DFT results

zincblende GaSb [#216], silver on the gallium site (Ag_Ga), 12.5% Ag-doped; optPBE-vdW (remark: doubtful); M_tot per cell 0.270 μ_B; largest local spin magnetic moment μ_spin 0.025 μ_B